SrSO3 (P21/m) was studied in DFT (PBEsol), where its formation energy equals -2.28 eV per atom. When SrSO3 (phase not stated) is measured, the formation enthalpy is -1177 kJ/mol, or -2.44 eV/atom (298 K).
Within MACE-MPA-0 (machine-learned potential), ordered In₀.₅Al₀.₅O (P6₃/mmc, hexagonal) is found to have a formation energy of -2.21 eV per atom.
Within DFT (PBE), Pb₂Cd₃Pt₃ (Pmm2, orthorhombic) is found to have a formation energy of -0.07 eV per atom.
Within DFT (PBEsol), ordered PbZr₀.₅Ti₀.₅O₃ (Fm3̄m, cubic) is found to have a formation energy of -2.43 eV per atom.
WZrSSe₃ (P3m1, trigonal) was studied in DFT (PBE) (remark: doubtful: it includes the strain energy of another functional's geometry), where its formation energy equals -0.82 eV per atom.
W₂Nb₂CN (P4mm, tetragonal) was studied in PET-OMat-S (machine-learned potential), where its formation energy equals -0.48 eV per atom.
Within DFT-LDA, diplatinum silicide (Pnma, orthorhombic) (remark: doubtful: it includes the strain energy of another functional's geometry) is found to have a formation energy of -0.65 eV per atom. When Pt2Si (I4/mmm) is measured, the formation enthalpy is -213 kJ/mol (298 K).
Within SevenNet-l3i5+D3(BJ) (machine-learned potential), ZrSi₃O₈ (P3m1, trigonal) is found to have a formation energy of -2.79 eV per atom.
Within DFT (PBEsol), Ti4Al2CP (P-3m1) is found to have a formation energy of -0.71 eV per atom.
Within RPBE, SnTiBa₂O₆ (Fm3̄m, cubic) (remark: doubtful: it includes the strain energy of another functional's geometry) is found to have a formation energy of -2.42 eV per atom.
Within r2SCAN meta-GGA, TaNbAs2 (Pm) is found to have a formation energy of -0.14 eV per atom.
Within SevenNet-l3i5+D3(BJ) (machine-learned potential), Ba2Zr2Ti3O12 (R-3) is found to have a formation energy of -3.14 eV per atom.
niobium pentoxide (I4/mmm, tetragonal) was studied in DFT (PBEsol), where its formation energy equals -2.56 eV per atom. Experimentally, Nb2O5 (phase not stated) has a formation enthalpy of -462.96 kcal/mol (298 K).
Within PBE+D3(BJ), HfSnSe4 (P2/m) is found to have a formation energy of -0.80 eV per atom.
Within PET-OMAD-S (machine-learned potential), Al2PN (P-4m2) is found to have a formation energy of -0.76 eV per atom.
ZrSi₅Ge₆ (P3m1, trigonal) was studied in SCAN (remark: doubtful: it includes the strain energy of another functional's geometry), where its formation energy equals 0.13 eV per atom.
SnTe (R-3m) was studied in rev-vdW-DF2, where its formation energy equals -0.25 eV per atom. In experiments on SnTe (Fm-3m), the formation enthalpy is -59.4 kJ/mol.
Sn₂LaKO₆ (P4/mmm, tetragonal) was studied in DFT (PBE), where its formation energy equals -2.14 eV per atom.
MoSSe (P-6m2) was studied in r2SCAN meta-GGA (remark: doubtful: it includes the strain energy of another functional's geometry), where its formation energy equals -0.84 eV per atom.
Within DFT (PBE), yttrium nitride (P6₃/mmc, hexagonal) (started as NiAs type) is found to have a formation energy of -1.38 eV per atom. In the lab, YN (cubic, Fm-3m) shows a formation enthalpy of -299.2 kJ/mol (298 K).
TaSiGe₂ (P3m1, trigonal) was studied in DFT (PBE), where its formation energy equals 0.58 eV per atom.
WHf₃O₈ (P4̄m2, tetragonal) was studied in DFT (PBE), where its formation energy equals -2.86 eV per atom.
Within SevenNet-l3i5 (machine-learned potential), Mo₂HfN₃ (P3̄m1, trigonal) is found to have a formation energy of -0.72 eV per atom.
ordered Mg₀.₂₅Zn₀.₇₅O (Cm, monoclinic) was studied in PBE+D3 (remark: doubtful: it includes the strain energy of another functional's geometry), where its formation energy equals -1.75 eV per atom.